Simulation summary

| Compound | Symmetry | Method | ΔE_f [eV/atom] |
|---|---|---|---|
| Cu6TaZr2 | P6/mmm | DFT-r2SCAN | -0.09 |
| Ga3ZnMg3 | C2/m | DFT-r2SCAN | -0.14 |
| YMgRh | P-62m | DFT-r2SCAN | -0.66 |
| Cr2Ba2RbCl11 | I4/mmm | r2SCAN+U+rVV10 | -2.10 |
| C30H44P2PtS2 | P-1 | r2SCAN+rVV10 | -0.06 |
| HfAu6Zn5 | P2/m | DFT-r2SCAN | -0.27 |
| TaFeB | Pmma | DFT-r2SCAN | -0.55 |
| Sr2CaAl2P4 | C2/m | DFT-r2SCAN | -1.14 |
| Ga4Ba3Si2 | C2/m | DFT-r2SCAN | -0.58 |
| Al2ZnS4 | I-42m | DFT-r2SCAN | -1.19 |
| InZn2SbO6 | C2/c | DFT-r2SCAN | -1.60 |
| Hf2AlGe3 | Amm2 | DFT-r2SCAN | -0.52 |
| CaCr6S8 | R-3 | DFT-r2SCAN | -1.10 |
| Ru10Nb3Hf3B4 | Amm2 | DFT-r2SCAN | -0.67 |
| MnGe2I6 | P-31m | r2SCAN+U+rVV10 | -0.49 |
| GaRh3Ca2Ge4 | P-4m2 | DFT-r2SCAN | -0.64 |
| PtTmP | P-6m2 | DFT-r2SCAN | -1.50 |
| PdTiZr | I4mm | DFT-r2SCAN | -0.45 |
| Ba3Mn2PuO9 | P-3m1 | r2SCAN+U | -2.81 |
| Ag16Sr6N | Im-3m | DFT-r2SCAN | -0.28 |
| GaNaPH | P3m1 | DFT-r2SCAN | -0.45 |
| CuNiSr2P2 | P-6m2 | DFT-r2SCAN | -0.95 |
| CoFeV6 | Pm-3 | DFT-r2SCAN | -0.12 |
| NpPa3Rb4S12 | Im-3m | r2SCAN+rVV10 | -1.73 |